1. thermal ALD of NiAl on Al-terminated NiAl(100) from Ni(iPr-amd)2, then AlH(CH3)2, doses: 10 Pa for 2 s then 100 Pa for 10 s, with 5 s purges, iPr-amd: N,N'-diisopropylacetamidinate: a mean-field microkinetic model on r2SCAN+rVV10//rev-vdW-DF2 (worse than guessing on published processes) (remark: this model missed its lab check; the model has no sink for the precursor's carbon, so any that stays limits growth; the cycles deposit an excess of the co-reactant's metal, with solid AlN favoured; the co-reactant alone keeps depositing its own metal) net Al gain per ALD cycle at a substrate temperature of 100 °C 3.6 atoms/nm², net Ni gain per ALD cycle at a substrate temperature of 100 °C 0.010 atoms/nm², net Al gain per ALD cycle at a substrate temperature of 200 °C 2300 atoms/nm², net Ni gain per ALD cycle at a substrate temperature of 200 °C 0.00 atoms/nm², net Al gain per ALD cycle at a substrate temperature of 300 °C 140000 atoms/nm², net Ni gain per ALD cycle at a substrate temperature of 300 °C 0.00 atoms/nm²
2. Ni(EtCp)2/Al(CH3)3 thermal ALD of Ni2Al3 on Al-terminated Ni2Al3(10-11), doses: 10 Pa for 2 s then 100 Pa for 10 s, with 5 s purges: a mean-field microkinetic model on optB88-vdW//rev-vdW-DF2 (worse than guessing on published processes) (remark: this model missed its lab check; the model has no sink for the precursor's carbon, so any that stays limits growth; saturation is unsure, as dense layers rebuild the surface; the cycles deposit an excess of the co-reactant's metal, with solid C favoured; the co-reactant alone keeps depositing its own metal) net Al gain per ALD cycle at a substrate temperature of 400 °C 2.8 atoms/nm², net Ni gain per ALD cycle at a substrate temperature of 400 °C 0.00 atoms/nm²
3. thermal ALD of CuAl on Al/Cu-terminated η2-CuAl(001) (axes b < c < a) from [Cu(Me-amd)]2, then Al(CH3)3, then H2, doses: 10 Pa for 2 s then 100 Pa for 10 s then 100 Pa for 10 s, with 5 s purges, Me-amd: N,N'-dimethylacetamidinate: a mean-field microkinetic model on optB88-vdW//rev-vdW-DF2 (worse than guessing on published processes) (remark: this model missed its lab check; growth from the precursor alone may be false; the precursor already loosens a ligand as it lands; the model has no sink for the precursor's carbon, so any that stays limits growth; saturation is unsure, as dense layers rebuild the surface; self-limited growth, off the film's composition, with solid C favoured; not yet steady) net Al gain per ALD cycle at a substrate temperature of 200 °C 0.00 atoms/nm², net Cu gain per ALD cycle at a substrate temperature of 200 °C 2.0 atoms/nm²